Simulation summary

[PBEsol] Ag3BaIn in I4mm, No. 107: density of states N(E) averaged over approximately E_F ± 0.2 eV = 0.459 states/eV per atom
[HSE06] RuTa3W2 in P4/mmm, No. 123, (110)-oriented surface, 4.5 Å thin film (remark: doubtful): density of states N(E) averaged over approximately E_F ± 0.2 eV = 0.815 states/eV per atom
[r2SCAN] Pd5Pt in P-6m2, No. 187, (11-20)-oriented surface, 5.4 Å thin film: density of states N(E) averaged over approximately E_F ± 0.2 eV = 1.994 states/eV per atom
[PBEsol] Co2N (dicobalt nitride) in Pnnm, No. 58, (100)-oriented surface, 6.3 Å thin film (remark: doubtful: the average over energy may be far from the value at the Fermi level itself, and can even change the other way): density of states N(E) averaged over approximately E_F ± 0.2 eV = 1.207 states/eV per atom
[r2SCAN] Al5Ni3PtRu in P4mm, No. 99: density of states N(E) averaged over approximately E_F ± 0.2 eV = 0.404 states/eV per atom
[HSE06] CaPd2Sn in P63/mmc: density of states N(E) averaged over approximately E_F ± 0.2 eV = 0.450 states/eV per atom
[r2SCAN] Ag2Zr in I4/mmm, No. 139, (100)-oriented surface, 5.3 Å thin film (remark: doubtful): density of states N(E) averaged over approximately E_F ± 0.2 eV = 0.731 states/eV per atom
[HSE06] Mo3Ta5 in C2/m, No. 12, (010)-oriented surface, 4.8 Å thin film: density of states N(E) averaged over approximately E_F ± 0.2 eV = 0.468 states/eV per atom